* CuCd2GaSe4 in #121: hybrid DFT (HSE06) calculated smallest direct band-gap energy E_g,dir 1.36 eV, calculated band gap including spin-orbit coupling 1.26 eV
* MnCuZn6 in #123: DFT (r2SCAN) incompressibility 106 GPa
* Er3CuAl3Si2(21-30) surface in #189: DFT (LDA) specific surface energy 1.56 J/m²
* Sr5Au2Bi5 in C2/m: r2SCAN+rVV10 calculated E_gap 0.00 eV
* YMn2Si2(116) surface in #139: DFT (r2SCAN) specific surface energy 1.70 J/m²
* Ni7P4 in #187: DFT (r2SCAN) largest atomic magnetic moment 0.47 Bohr magnetons, saturation magnetisation μ_0M_s 0.00 T, Fermi-level spin polarization magnitude 0.00 %, energy change from FM to the most stable non-FM ordering -5 meV per magnetic atom
* lead sesquioxide (Pb2O3) in #14: DFT (r2SCAN) incompressibility 78 GPa
* GaAl3N4 in Pm: derived from HSE06, and from the study of doping limits (r2SCAN, against HSE06's band edges) doping-limit window width 4.76 eV
* Bi7Ga16WS32 in #79: DFT (r2SCAN) (remark: the magnetic order is undecided) largest atomic magnetic moment 1.78 Bohr magnetons, saturation magnetisation μ_0M_s 0.03 T, energy change from FM to the most stable non-FM ordering 0.0 meV per magnetic atom
* CsDy2Ag3Te5 in #63: r2SCAN+rVV10 volumetric mass density 6.97 g cm⁻³, signed distance to the hull of all other phases (positive above) -16 meV atom⁻¹
* MgGaAlSe4(100) surface in #82: DFT (r2SCAN) specific surface energy 0.54 J/m²
* ordered CdGeAs0.5P1.5 in #5, boron-on-germanium substitution (B_{Ge}): the study of a defect (r2SCAN, against HSE06's band edges) E_f(defect) at E_F = (E_V + E_C)/2 for the most favorable chemical potentials 1.33 eV
* tetrapalladium sulfide (Pd4S) in #114: RPBE (remark: +0.17 eV on another face) RPBE adsorption energy of OH 0.56 eV
* Cd2GeP4 in #62: DFT (r2SCAN) V/N 21.9 Å³/atom
* Gd4Te7 in #115: hybrid DFT (HSE06) calculated E_gap 0.00 eV
* Gd5Ru2O12 in C2/m, (11-2) surface: DFT (r2SCAN) VBM depth below vacuum 5.09 eV
* orthorhombic calcium titanate: the study of doping limits (r2SCAN, against HSE06's band edges) E_CBM − E_pin for n-type doping -0.97 eV
* CdAl4As4S in #31: hybrid DFT (HSE06) calculated E_gap 2.28 eV
* CuBS2 in #122: r2SCAN+rVV10 volumetric mass density 4.12 g cm⁻³, signed distance to the hull of all other phases (positive above) -23 meV atom⁻¹, energy of cohesion 4.61 eV/atom
* Nd2Ge2O7 in Fd-3m: DFT (r2SCAN) volumetric mass density 6.90 g cm⁻³ [experiment: Nd2Ge2O7 (phase not stated): density 6.16 g/cm³]
* Rb4SCl2 in I41/amd: DD-r2SCANH with spin-orbit coupling smallest vertical gap relative to the band gap E_g, both from DD-r2SCANH 0.00 eV
* half-Heusler TiPtSn in #216: DFT (r2SCAN) energy separation to the next conduction band at the CBM 0.06 eV, minimum energy spacing between the highest and second-highest valence bands near the band edge 0.00 eV, m_h* along the lightest direction 1.23 m_e, hole effective mass in the heaviest direction 1.23 m_e, energy separation between the VBM and the opposite-spin valence band edge 0.00 eV, energy separation between the highest and second-highest valence bands at the VBM k-point 0.00 eV
* Ti2MoGe2 in #127: DFT (r2SCAN) V/N 15.6 Å³/atom
* La3ZnAlS7 in #173: DFT (r2SCAN) incompressibility 59 GPa